According to r2SCAN+rVV10, a hexagonal AlN(10-10)/triclinic Te3SeO8(001) stack has an ideal work of separation (W_sep) of 1.27 J m-2, a minimum interfacial distance of 1.81 Å and an interfacial dipole shift of 1.05 eV.
According to r2SCAN+rVV10, a hexagonal ThNi2(10-10)/orthorhombic SiS2(010) stack (remark: this method failed a lab check: work of separation) has an ideal work of separation (W_sep) of 2.49 J m-2.
At the r2SCAN+rVV10 level, a hexagonal CrSb(10-10)/hexagonal NbN(10-11) stack shows an ideal work of separation (W_sep) of 2.43 J m-2, a minimum interfacial distance of 2.80 Å and a contact potential difference Φ(CrSb) − Φ(NbN) of 1.41 eV.
At the r2SCAN+rVV10 level, P63/mmc Ti2AlC(0001) on F-43m GaP(110) (remark: this method failed a lab check: work of separation) shows an ideal work of separation (W_sep) of 3.44 J m-2.
According to r2SCAN+rVV10, the W(110)/Al-terminated Ta2AlC(0001) interface has a separation work of 4.40 J m-2, an effective work of adhesion min(W_sep, 2γ_metal) of 4.40 J m-2, a contact angle of 83 deg and an interfacial distance of 2.24 Å.
According to r2SCAN+rVV10, Pmc21 AlInN2(010) [wurtzite (10-10)] on Fm-3m Cs2GeF6(111) has an ideal work of separation (W_sep) of 0.62 J m-2, a minimum interfacial distance of 2.57 Å and an interfacial dipole shift of 1.84 eV.
According to r2SCAN+rVV10, a hexagonal Ti3AlC2(0001)/orthorhombic BaPbO3(110) stack (remark: this method failed a lab check: work of separation) has an ideal work of separation (W_sep) of 4.69 J m-2.
According to r2SCAN+rVV10, a cubic Co2FeGa(100)/cubic MgIn2S4(100) stack (remark: this method failed a lab check: work of separation) has an ideal work of separation (W_sep) of 1.98 J m-2.
According to r2SCAN+rVV10, a cubic Li2O(111)/orthorhombic SrBi2Ta2O9(110) stack has an ideal work of separation (W_sep) of 0.75 J m-2, a minimum interfacial distance of 1.80 Å and an interfacial dipole shift of -1.44 eV.
According to r2SCAN+rVV10, the Bi(0001)/NbC(001) interface has a separation work of 0.68 J m-2, an effective work of adhesion min(W_sep, 2γ_metal) of 0.62 J m-2, a contact angle of 0 deg and an interfacial distance of 2.91 Å.
According to r2SCAN+rVV10, the W(110)/WB(110) interface has a separation work of 4.80 J m-2, an effective work of adhesion min(W_sep, 2γ_metal) of 4.80 J m-2, a contact angle of 77 deg and an interfacial distance of 1.76 Å.
According to r2SCAN+rVV10, a tetragonal CdSnAs2(110)/cubic BaS(100) stack has an ideal work of separation (W_sep) of 0.51 J m-2, a minimum interfacial distance of 2.60 Å and an interfacial dipole shift of 1.80 eV.
At the r2SCAN+rVV10 level, Fm-3m Cs2PbCl6(111) on R-3m GaGeTe(0001) shows an ideal work of separation (W_sep) of 0.22 J m-2, a minimum interfacial distance of 3.80 Å and an interfacial dipole shift of 0.71 eV.
At the r2SCAN+rVV10 level, Pnma TiSi(110) on Pnma YCrO3(100) (remark: this method failed a lab check: work of separation) shows an ideal work of separation (W_sep) of 2.40 J m-2.
According to r2SCAN+rVV10, a cubic BP(110)/cubic PtP2(110) stack has an ideal work of separation (W_sep) of 2.39 J m-2, a minimum interfacial distance of 1.97 Å and an interfacial dipole shift of 0.45 eV.
At the r2SCAN+rVV10 level, the Ir(111)/BaWO4(001) interface (remark: this method failed a lab check: a work of adhesion's change between two substrates) shows a separation work of 0.75 J m-2, an effective work of adhesion min(W_sep, 2γ_metal) of 0.75 J m-2 and a contact angle of 138 deg.
According to r2SCAN+rVV10, a hexagonal BN(0001)/hexagonal Si3N4(10-10) stack has an ideal work of separation (W_sep) of 0.56 J m-2, a minimum interfacial distance of 2.00 Å and an interfacial dipole shift of -1.70 eV.
At the r2SCAN+rVV10 level, a tetragonal NbPd3(101)/hexagonal BaAg5(10-10) stack shows an ideal work of separation (W_sep) of 3.04 J m-2, a minimum interfacial distance of 2.63 Å and a contact potential difference Φ(NbPd3) − Φ(BaAg5) of 0.39 eV.
At the r2SCAN+rVV10 level, a trigonal La2O2S(0001)/tetragonal Y2Ge2O7(100) stack shows an ideal work of separation (W_sep) of 1.44 J m-2, a minimum interfacial distance of 1.74 Å and an interfacial dipole shift of -0.09 eV.
At the r2SCAN+rVV10 level, a cubic CeO2(110)/tetragonal AlGaAs2(100) [zincblende (110)] stack shows an ideal work of separation (W_sep) of 2.01 J m-2, a minimum interfacial distance of 1.76 Å and an interfacial dipole shift of -1.75 eV.
According to r2SCAN+rVV10, a cubic ZrRh3(100)/monoclinic Sc2Si2O7(110) stack (remark: this method failed a lab check: work of separation) has an ideal work of separation (W_sep) of 1.52 J m-2.
According to r2SCAN+rVV10, a cubic NbN(100)/orthorhombic MgB7(010) stack (remark: this method failed a lab check: work of separation) has an ideal work of separation (W_sep) of 1.74 J m-2.
According to r2SCAN+rVV10, P43212 Y2Ge2O7(100) on I41/amd ZrSiO4(100) has an ideal work of separation (W_sep) of 1.36 J m-2, a minimum interfacial distance of 1.97 Å and an interfacial dipole shift of -0.28 eV.
At the r2SCAN+rVV10 level, a cubic CdS(110)/tetragonal CuInSe2(110) stack shows an ideal work of adhesion of 1.11 J m-2, a minimum distance across the interface of 2.25 Å and a potential step due to the interface dipole of 0.00 eV.
At the r2SCAN+rVV10 level, a trigonal Sc2C(0001)/tetragonal Pb2ZrTiO6(100) [perovskite (110)] stack (remark: this method failed a lab check: work of separation) shows an ideal work of separation (W_sep) of 3.31 J m-2.
According to r2SCAN+rVV10, a monoclinic NdS2(100)/tetragonal CaHI(001) stack has an ideal work of separation (W_sep) of 0.46 J m-2, a minimum interfacial distance of 3.51 Å and an interfacial dipole shift of 0.66 eV.
At the r2SCAN+rVV10 level, a hexagonal Hf5Ge3(10-10)/TaN(10-11) (P-6m2) stack shows an ideal work of separation (W_sep) of 3.75 J m-2, a minimum interfacial distance of 2.32 Å and a contact potential difference Φ(Hf5Ge3) − Φ(TaN) of -0.49 eV.
At the r2SCAN+rVV10 level, Rh(001) on CeO2(111) (fluorite structure) (remark: this method failed a lab check: a work of adhesion's change between two substrates) shows a separation work of 1.90 J m-2, an effective work of adhesion min(W_sep, 2γ_metal) of 1.90 J m-2 and a contact angle of 113 deg.
According to r2SCAN+rVV10, a hexagonal VB2(10-11)/cubic Al(100) stack has an ideal work of separation (W_sep) of 2.65 J m-2, a minimum interfacial distance of 2.20 Å and a contact potential difference Φ(VB2) − Φ(Al) of 0.43 eV.
According to r2SCAN+rVV10, a tetragonal In2S3(001)/cubic SrTiO3(100) stack has an ideal work of separation (W_sep) of 1.03 J m-2, a minimum interfacial distance of 2.22 Å and an interfacial dipole shift of 2.96 eV.
At the r2SCAN+rVV10 level, a monoclinic Bi2O3(11-1)/cubic Ar(111) stack shows an ideal work of separation (W_sep) of 0.16 J m-2, a minimum interfacial distance of 3.39 Å and an interfacial dipole shift of 0.13 eV.
According to r2SCAN+rVV10, a tetragonal Ni3P(110)/orthorhombic SnS(100) stack (remark: this method failed a lab check: work of separation) has an ideal work of separation (W_sep) of 1.17 J m-2.